At the PBEsol level, the (010) surface of Ag3Zn2F8 [C2/m] (9.6 Å film) shows a mean nearest-neighbour (NN) spacing of 2.038 Å, a slab thickness between the outermost nuclei of 9.265 Å and a minimum interatomic distance of 1.886 Å.
At the r²SCAN level, tetragonal Ga2PBi(110) [I-42d] (4.2 Å film) shows a mean nearest-neighbour (NN) spacing of 2.402 Å, a slab thickness between the outermost nuclei of 3.210 Å and a minimum interatomic distance of 2.295 Å.
At the r²SCAN level, trigonal Rh7Pt2(0001) [P-31m] (19.8 Å film) shows a mean nearest-neighbour (NN) spacing of 2.679 Å, a slab thickness between the outermost nuclei of 17.65 Å and a minimum interatomic distance of 2.662 Å.
According to r²SCAN, tetragonal CaBi(110) [P4/mmm] (5.2 Å film) has a mean nearest-neighbour (NN) spacing of 3.435 Å, a slab thickness between the outermost nuclei of 2.936 Å and a minimum interatomic distance of 3.435 Å.
According to r²SCAN, monoclinic MgCd2ZnO4(010) [C2/m] (4.7 Å film) has a mean nearest-neighbour (NN) spacing of 2.058 Å, a slab thickness between the outermost nuclei of 3.240 Å and a minimum interatomic distance of 1.899 Å.
According to HSE06+D3, a sheet of CaPS3 [R-3] (2 layers) has a mean nearest-neighbour (NN) spacing of 2.185 Å, a vertical distance between the top and bottom atoms of 9.995 Å and a mean interlayer distance of 6.667 Å.
At the r²SCAN level, the (110) surface of MgRhCuSn [F-43m] (11.1 Å film) shows a mean nearest-neighbour (NN) spacing of 2.659 Å, a slab thickness between the outermost nuclei of 9.270 Å and a minimum interatomic distance of 2.570 Å.
According to HSE06+D3, a sheet of SbSeCl [P63mc] (1 layer) has a mean nearest-neighbour (NN) spacing of 2.791 Å, a vertical distance between the top and bottom atoms of 3.213 Å and a cell length a of 3.979 Å.
According to PBEsol, AlB2-type gadolinium diboride(11-20) (8.2 Å film) has a mean nearest-neighbour (NN) spacing of 2.035 Å, a slab thickness between the outermost nuclei of 6.830 Å and a minimum interatomic distance of 1.617 Å.
According to r²SCAN, tetragonal YAgCu(110) [I4mm] (12.5 Å film) has a mean nearest-neighbour (NN) spacing of 2.791 Å, a slab thickness between the outermost nuclei of 10.39 Å and a minimum interatomic distance of 2.719 Å.
According to r²SCAN, trigonal Ni3Cu5In4(10-10) [P-3m1] (7.4 Å film) has a mean nearest-neighbour (NN) spacing of 2.524 Å, a slab thickness between the outermost nuclei of 6.180 Å and a minimum interatomic distance of 2.446 Å.
According to r²SCAN, the (10-10) surface of Ca3IrAl3Si2 [P-62m] (17.8 Å film) has a mean nearest-neighbour (NN) spacing of 2.739 Å, a slab thickness between the outermost nuclei of 17.03 Å and a minimum interatomic distance of 2.625 Å.